Calculated properties

SCAN run on CuAgHgSiS4 (I-4) (remark: doubtful: it includes the strain energy of another functional's geometry) finished: excess enthalpy over a mechanical mixture of I-42m Ag₂HgSiS₄ and I-42m Cu₂HgSiS₄ = 1.671 meV atom⁻¹